Calculated properties

| crystal | case | theory | remark | O-H bond length (charge state +4) [Å] | harmonic O-H stretch wavenumber (charge state +4) [cm-1] | anharmonic O-H stretch wavenumber (charge state +4) [cm-1] | harmonic O-D stretch wavenumber (charge state +4) [cm-1] | anharmonic O-D stretch wavenumber (charge state +4) [cm-1] |
|---|---|---|---|---|---|---|---|---|
| W on Ga's site with added H near the interface of amorphous Al2O3 on amorphous InGaZnO4 | 2.4 Å into the amorphous InGaZnO4 from interface 1 | r2SCAN | one site in one model; this method missed its lab check | 0.991 | 3231 | 2897 | 2352 | 2179 |